DFT-r2SCAN predicts that Ra<sub>2</sub>Mn<sub>2</sub>OSe<sub>2</sub>F<sub>2</sub> in I4/mmm has a calculated minimum vertical gap between the valence and conduction bands of 2.16 eV and a calculated band gap in the presence of spin-orbit coupling of 1.46 eV.